Computed values

NiMnF₆ (space group R3̄), transition: Curie
functional: r²SCAN+U fit to orders, Monte Carlo
Curie temperature by the fit to orders: 45 K
expt.: Curie temperature = 39 K (ordered VF3 type)